{"compound": "polar o-phase HfO2 (Pca2_1) doped with Ca on 3.12% of cation sites, with 1.56% of the O sites vacant for charge compensation and a further 1.56% vacant uncompensated", "system": "unstressed, disorder represented by a single Hf31CaO62 quasirandom cell", "method": "HSE06", "remark": "not checked against measurements", "theoretical band gap (counting any defect levels) [eV]": 2.57}
{"compound": "antipolar Pbca phase of Hf0.5Zr0.5O2 with uncompensated oxygen vacancies at 1.56% of the oxygen sites", "system": "on a (001) polar-phase template at 0% epitaxial strain, in its own energetically favored orientation, one Hf16Zr16O63 quasirandom configuration", "method": "HSE06 on r²SCAN+rVV10 geometries", "remark": "not checked against measurements", "theoretical band gap (counting any defect levels) [eV]": 2.44}
{"compound": "Ba4Zr3O10 member of the Ruddlesden-Popper homologous series", "system": "(001) thin film under -2% biaxial strain, SG Cmce", "method": "HSE06 on r²SCAN+rVV10 geometries", "remark": "not checked against measurements; the Ruddlesden-Popper cell can't hold tilts that may lower it", "theoretical band gap [eV]": 5.03}
{"compound": "ZnCl2/HfS2 bilayer with CdI2-type ZnCl2 over HfS2, antiparallel, in AbC BaC stacking", "system": "stacking listed bottom to top, anions in uppercase, layers strained to a common in-plane lattice constant", "method": "rev-vdW-DF2", "remark": "not checked against measurements", "theoretical band gap [eV]": 1.08}
{"compound": "AlN (wurtzite), Ga content 4.17% and Gd content 4.17% of cation sites", "system": "unstressed, disorder represented by a single Al44Ga2Gd2N48 quasirandom cell", "method": "HSE06 on r²SCAN+rVV10 geometries", "remark": "this method missed its lab check; 4f levels left out", "theoretical band gap (counting any defect levels) [eV]": 5.15}
{"compound": "polar orthorhombic (Pca21) ZrO2 with Nd on 6.25% of the cation sites and compensating vacancies on 1.56% of the O sites", "system": "(111) film at +2% biaxial strain, one quasi-random Zr30Nd2O63 cell, uniform polarization reversal with oxygen crossing the cation planes, through Pbcm", "method": "HSE06 on r²SCAN+rVV10 geometries", "remark": "4f levels left out", "theoretical band gap (at the transition state) [eV]": 4.87}
{"compound": "planar-constrained hexagonal h-AlN with 16.7% of the cations replaced by Be and 16.7% by Si", "system": "unstressed, disorder represented by a single Al32Be8Si8N48 quasirandom cell", "method": "HSE06 on r²SCAN+rVV10 geometries", "remark": "this method missed its lab check", "theoretical band gap (counting any defect levels) [eV]": 4.16}
{"compound": "monoclinic (P21/c) Hf0.5Zr0.5O2 with Al on 6.25% of the cation sites and Cl on 3.12% of the anion sites", "system": "stress-free, one quasi-random Hf15Zr15Al2O62Cl2 cell", "method": "r²SCAN+rVV10", "remark": "not checked against measurements", "theoretical band gap (counting any defect levels) [eV]": 4.28}
{"compound": "ZrO2 (polar orthorhombic Pca2₁) doped with Lu on 6.25% of the cation sublattice and charge-balanced by vacancies on 1.56% of O sites", "system": "on a (111) polar-phase template at 0% epitaxial strain, in its own energetically favored orientation, one Zr30Lu2O63 quasirandom configuration", "method": "LDA", "remark": "not checked against measurements", "theoretical band gap (counting any defect levels) [eV]": 3.31}
{"compound": "selenium-substituted Zn0.67Mg0.33O in the wurtzite structure at an anion-site concentration of 8.33%", "system": "unstressed, disorder represented by a single Zn32Mg16O44Se4 quasirandom cell", "method": "HSE06 on r²SCAN+rVV10 geometries", "remark": "this method missed its lab check", "theoretical band gap (counting any defect levels) [eV]": 2.79}
{"compound": "planar-constrained hexagonal h-GaN with 8.33% of the cations replaced by Ca and 8.33% by Hf", "system": "film constrained in plane to the (0001) net of the wurtzite phase, equibiaxial strain -2%, alloy modeled by one Ga40Ca4Hf4N48 SQS", "method": "LDA", "remark": "the same calculation in HSE06 missed its lab check", "theoretical band gap (counting any defect levels) [eV]": 1.67}
{"compound": "HfO2 (polar orthorhombic Pca2₁) doped with Nd on 6.25% of the cation sublattice and charge-balanced by vacancies on 1.56% of O sites", "system": "on a (111) polar-phase template at -2% epitaxial strain, in its own energetically favored orientation, one Hf30Nd2O63 quasirandom configuration", "method": "HSE06 on r²SCAN+rVV10 geometries", "remark": "not checked against measurements; 4f levels left out", "theoretical band gap (counting any defect levels) [eV]": 5.28}
{"compound": "heterobilayer of monolayer H-WTe2 over a polar monolayer of CuInP2S6", "system": "√3×√3 on 1×1 cells, rotated by 30°, the polar layer strained to fit, the polar layer's dipole away from H-WTe2, which lies on its side without the Cu", "method": "HSE06 on r²SCAN+rVV10 geometries", "remark": "not checked against measurements", "theoretical band gap [eV]": 0.77}
{"compound": "SrTiO3-based perovskite alloy with 3 Nd on the Sr sublattice and 3 Al on the Ti sublattice per 8 formula units", "system": "space group P1, single quasi-random configuration, relaxed stress-free cell", "method": "LDA", "remark": "not checked against measurements; 4f levels left out", "theoretical band gap [eV]": 2.04}
{"compound": "polar orthorhombic (Pca21) Hf0.5Zr0.5O2 with N on 3.12% of the anion sites and F on 3.12% of the anion sites", "system": "unstressed, a single quasi-random Hf16Zr16O60N2F2 supercell, uniform P reversal in which polar and spacer layers trade places", "method": "HSE06 on r²SCAN+rVV10 geometries", "theoretical band gap (at the transition state) [eV]": 5.44}
{"compound": "rock salt AlN with In on 8.33% of the cation sites and Gd on 8.33% of the cation sites", "system": "stress-free, one quasi-random Al40In4Gd4N48 cell", "method": "r²SCAN+rVV10", "remark": "the same calculation in HSE06 missed its lab check; 4f levels left out", "theoretical band gap (counting any defect levels) [eV]": 3.11}